Computed values

[DFT-PBEsol] MoV7 [#166]: near-Fermi-level density of states (DOS, window half-width ≈ 0.4 eV) = 1.445 states/eV per atom
[DFT-HSE06] TaNb7N5 [Amm2], neutral Nb vacancy (site 3 of 4), 26-atom cell: near-Fermi-level density of states (DOS, window half-width ≈ 0.4 eV) = 0.349 states/eV per atom
[r2SCAN+SOC] Tl2Pd3Se2 [#166], neutral Tl-site vacancy (8-fold site), periodic cell with 28 atoms: near-Fermi-level density of states (DOS, window half-width ≈ 0.4 eV) = 0.507 states/eV per atom
[GFN1-xTB (tight binding)] Pt2Se3 [#12]: near-Fermi-level density of states (DOS, window half-width ≈ 0.4 eV) = 0.505 states/eV per atom